Calculated properties

When Ni₅CoO₆ [P-3m1] is calculated with rigid-ion Morse (force field), the lowest optical-branch frequency at the BZ center (negative for an imaginary mode) is 86.67 cm-1.

We ran PBE on a sheet of WTe2 (+0.8% uniaxial strain in its plane, at right angles to a shortest lattice vector) and found that its lowest optical-branch frequency at the BZ center (negative for an imaginary mode) is 117.6 cm-1.

We ran rigid-ion Morse (force field) on cubic TiBaO₃ [Pm-3m] (-2.4% uniaxial strain along [110]) and found that its lowest optical-branch frequency at the BZ center (negative for an imaginary mode) is 188.6 cm-1.

We ran MACE-MPA-0 (machine-learned potential) on Co₃Fe₅B₄ [Cm] and found that its lowest optical-branch frequency at the BZ center (negative for an imaginary mode) is 137.8 cm-1.

When rock-salt LaP (+3% biaxial strain in the (001) plane, other dimensions held) is calculated with PBEsol, the lowest optical-branch frequency at the BZ center (negative for an imaginary mode) is 122.2 cm-1.

We ran MACE-MPA-0 (machine-learned potential) on 1H-CaAlSi [P-6m2] and found that its lowest optical-branch frequency at the BZ center (negative for an imaginary mode) is 82.13 cm-1.

When NiSnPF [P4/mmm] is calculated with PBEsol, the lowest optical-branch frequency at the BZ center (negative for an imaginary mode) is -138.1 cm-1.

We ran PBE on ordered Ga₀.₅Al₀.₅Sb [P-4m2] (-1% biaxial strain in the (001) plane) and found that its lowest optical-branch frequency at the BZ center (negative for an imaginary mode) is 59.25 cm-1.